DFT results

At the rev-vdW-DF2 level, Ba2Cu (I4/mmm) (remark: without LO-TO splitting) shows a highest phonon wavenumber at q = 0 (without LO–TO splitting) of 98 cm^-1.